Task: estimate the r²SCAN with HSE06 band edges result for Ir on Ti's site in rutile TiO2 (space group P42/mnm) (remark: further charges may be stable).
Answer: (+3/+2) thermodynamic transition level above the valence band edge 0.68 eV, (+1/0) thermodynamic transition level above the valence band edge 1.61 eV and donor ionization energy (+1/0) 1.77 eV

Task: estimate the r²SCAN with HSE06 band edges result for the iron interstitial in B-Ta2O5 (remark: further charges may be stable).
Answer: (+4/+3) thermodynamic transition level above the valence band edge 1.14 eV, (+4/+3) thermodynamic transition level below the conduction band edge 3.55 eV, (+3/+2) thermodynamic transition level above the valence band edge 2.85 eV, (+3/+2) thermodynamic transition level below the conduction band edge 1.85 eV, (+2/+1) thermodynamic transition level above the valence band edge 3.66 eV and (+2/+1) thermodynamic transition level below the conduction band edge 1.03 eV

Q: What does r2SCAN give for a defect pair of a fluorine-for-oxygen substitution and a nitrogen-for-oxygen substitution in rhombohedral LaAlO3 (remark: the host may rearrange around F_O–N_O(+3))?
A: The (+4/+3) thermodynamic transition level above the valence band edge is 0.13 eV.

Q: What does HSE06 give for a rhodium self-interstitial in orthorhombic LaRhO3 (space group Pnma)?
A: The acceptor ionization energy (0/−1) is 2.09 eV and the (0/−1) thermodynamic transition level below the conduction band edge is 0.04 eV.